Compound, System, Theory, Remark, Result
H interstitial near the amorphous La₂O₃/amorphous HfO₂ interface, "3.8 Å into the amorphous HfO2 from interface 1, bonded to 1 O at charge +1, bonded to 2 Hf + 2 La at charge -1", TASK, one site in one model; its depth differs with its charge; the same calculation in HSE06 missed its lab check, Fermi level above the amorphous La₂O₃ VBM at which charge states +1 and -1 have equal formation energy 2.46 eV
H interstitial near the amorphous La₂O₃/amorphous SiO₂ interface, "3.1 Å into the amorphous La2O3 from interface 1, bonded to 1 La + 1 O at charge +1, bonded to 3 La at charge -1", hybrid DFT (HSE06), "one site in one model; a metastable level; the H stays a proton, with its electrons on the stack's own atoms; this method missed its lab check", "Fermi level above the amorphous La₂O₃ VBM at which charge states +1 and 0 have equal formation energy 4.05 eV; thermodynamic transition level (+1/0), energy below the conduction band minimum of amorphous La₂O₃ 0.68 eV; Fermi level above the amorphous SiO₂ VBM at which charge states +1 and 0 have equal formation energy 6.15 eV; thermodynamic transition level (+1/0), energy below the conduction band minimum of amorphous SiO₂ 1.32 eV; Fermi level above the amorphous La₂O₃ VBM at which charge states 0 and -1 have equal formation energy 2.62 eV; thermodynamic transition level (0/-1), energy below the conduction band minimum of amorphous La₂O₃ 2.11 eV"